{"compound": "CrVW₂", "space_group": "#123", "method": "r²SCAN", "formation energy [eV per atom]": 0.01}
{"compound": "BiCrO4", "space_group": "Fddd", "method": "r2SCAN+U", "formation energy [eV per atom]": -1.63}
{"compound": "CaZr2Rh3", "space_group": "P4/mmm", "method": "r²SCAN", "formation energy [eV per atom]": -0.77}
{"compound": "AsCs₃Te₃", "space_group": "#12", "method": "r2SCAN+rVV10", "formation energy [eV per atom]": -0.89}
{"compound": "Ni15O16", "space_group": "R-3m", "method": "r2SCAN+U", "formation energy [eV per atom]": -1.11}
{"compound": "L12 IrMn₃", "space_group": "#221", "method": "r²SCAN", "formation energy [eV per atom]": -0.36}
{"compound": "AmCe₅P₆", "space_group": "#12", "method": "r2SCAN+rVV10", "formation energy [eV per atom]": -1.68}
{"compound": "AlFe₅Zn₂", "space_group": "#139", "method": "r²SCAN", "formation energy [eV per atom]": -0.09}
{"compound": "Ra2YRuO6", "space_group": "Fm-3m", "method": "r²SCAN", "formation energy [eV per atom]": -2.68}
{"compound": "RbCu2MoBr8", "space_group": "P-1", "method": "r2SCAN+U+rVV10", "formation energy [eV per atom]": -0.81}
{"compound": "Cu₁₀ScY", "space_group": "#47", "method": "r²SCAN", "formation energy [eV per atom]": -0.16}
{"compound": "BrCl₅Cs₂Th", "space_group": "#107", "method": "r2SCAN+rVV10", "formation energy [eV per atom]": -2.46}
{"compound": "CuMg₃Pd₁₂", "space_group": "#123", "method": "r²SCAN", "formation energy [eV per atom]": -0.36}
{"compound": "Al₄Ra", "space_group": "#139", "method": "r²SCAN", "formation energy [eV per atom]": -0.19}
{"compound": "Ir₂PdZn₄", "space_group": "#139", "method": "r²SCAN", "formation energy [eV per atom]": -0.35}
{"compound": "Cu₃Ga", "space_group": "#221", "method": "r²SCAN", "formation energy [eV per atom]": -0.10}